With MACE-MPA-0 (machine-learned potential), we obtain for Co2FeMg [P4/mmm] a lowest zone-center optical phonon frequency (negative if imaginary) of 156.0 cm⁻¹.
With revPBE+D3(BJ), we obtain for Br1 Cl1 Li2 [P3m1] (+2% biaxial strain in the (0001) plane) a lowest zone-center optical phonon frequency (negative if imaginary) of 62.63 cm⁻¹ and an average ε<sub>∞</sub> of 2.635.
Calculations on intermetallic LiPtInGa [F-43m] with PBEsol yield a volume of 15.8 Å3/atom.
With HSE06@PBE, we obtain for Pt1 S5 Se1 Sn2 [Cm] (+3% biaxial strain in the (100) plane) a calculated band gap of 1.51 eV.
With PET-OMAD-S (machine-learned potential), we obtain for RbN3 [P4/mmm] a bulk modulus B<sub>0</sub> of 20 GPa. Measurements on RbN3 (I4/mcm) find a bulk modulus of 24 GPa.
Calculations on TaNbN2 [P-6m2] with PBE yield an electronic DOS in a window of about ±0.2 eV centered on the Fermi energy of 0.074 states/eV per atom.
With PBE0@PBE, we obtain for Al1 B1 N1 P1 [P-6m2] (+2% uniaxial strain along [11-20]) a calculated lowest direct bandgap of 1.387 eV.
Calculations on MnSe (manganese selenide) [P6<sub>3</sub>/mmc] (at 16 GPa) with PBEsol (remark: not the ground state) yield a lowest zone-center optical phonon frequency (negative if imaginary) of 199.9 cm⁻¹.
Calculations on a sheet of CdF<sub>2</sub> (cadmium fluoride) with PBEsol yield a conduction-band effective mass of 0.55 m₀.
With PET-OMat-S (machine-learned potential), we obtain for Ni<sub>3</sub>Zn<sub>3</sub>GaAs (nickel zinc gallium arsenide) [Amm2] a bulk modulus B<sub>0</sub> of 114 GPa.
Calculations on MgCd<sub>2</sub>Zn<sub>2</sub>O<sub>5</sub> (magnesium cadmium zinc oxide) [R3m] with PBE yield an orientationally averaged effective hole mass (harmonic average) of 0.320 m₀.
Calculations on Nb1 O10 Sb1 Ta2 [Pm] with PBE (remark: doubtful) yield an orientationally averaged effective hole mass (harmonic average) of 1.794 m₀.
With PBEsol, we obtain for C1 Ge5 Si5 Zr1 [Cm] a calculated band gap of 0.00 eV.
With PBE, we obtain for Ag2 C1 O3 [C2/m] a calculated band gap of 0.43 eV. Measurements on Ag2 C1 O3 (monoclinic, P21/m) find a band gap of 2.5 eV.
With PBEsol, we obtain for Cs4PdNiSb4 [C2/m] an average of the 3 shortest interatomic distances from the Sb site of 2.657 Å.
Calculations on Na2 Nb2 O3 S3 [R3] with PBEsol yield a volume of 16.3 Å3/atom.